## CaS2Sc in R-3m
DFT-HSE06 results
electronic DOS in a window of about ±0.2 eV centered on the Fermi energy: 0.345 states/eV per atom
mean carrier speed at the Fermi energy: 6.020 10⁵ m/s

## MgScTi in P3m1
optPBE-vdW results
electronic DOS in a window of about ±0.2 eV centered on the Fermi energy: 1.099 states/eV per atom
mean carrier speed at the Fermi energy: 1.609 10⁵ m/s
orientationally averaged unscreened plasma frequency: 2.165 eV
ab-plane unscreened plasma frequency: 2.319 eV
intraband plasma frequency ω_p (E ∥ c): 1.819 eV
product of resistivity and electron mean free path, averaged over directions: 21.97 10⁻¹⁶ Ω m²